PBEsol on r2SCAN+rVV10 geometries predicts that perovskite SrZrO3 with 2 substitutional Ta_Zr and 1 V_Sr in 8 formula units (most favorable arrangement found, cell and ions relaxed, space group P1, referred to pseudo-cubic axes a ≤ b ≤ c) (remark: not checked against measurements) has a mean Born effective charge of Sr along a of 2.46 e, a mean Born effective charge of Sr along b of 2.50 e, a mean Born effective charge of Sr along c of 2.52 e, a mean Born effective charge of Zr along a of 6.14 e, a mean Born effective charge of Zr along b of 6.05 e and a mean Born effective charge of Zr along c of 6.23 e.